Computed values

formula & symmetry & theory & theoretical electronic band gap [eV] \\
\hline
C$_{11}$H$_{16}$O$_5$ & P-1 & HSE & 5.09 \\
Ba2SrSiO & P4/mmm & HSE & 0.00 \\
HgV2O6 & Pbca & r²SCAN & 2.27 \\
Ba1 Mn1 O8 V2 & P-3 & r2SCAN+U & 2.59 \\
Ag1 Au1 Mg2 & P4/mmm & r²SCAN & 0.00 \\
Li2 Np1 S6 Tl3 & C2/m & HSE & 1.63 \\
F6 Na1 Np1 Tl1 & P-31c & HSE & 4.16 \\
CuSe2O5 & Pbcn & r2SCAN+U & 1.70 \\
Ge1 La2 Pt8 & Amm2 & r²SCAN & 0.00 \\
C$_{10}$H$_{18}$O$_6$ & P2$_1$/c & HSE & 7.44 \\
Ag2AtF·H2O & P21 & HSE & 1.49 \\
Cl6 Mg1 Mn1 Rb1 & C2 & r2SCAN+U+rVV10 & 0.76 \\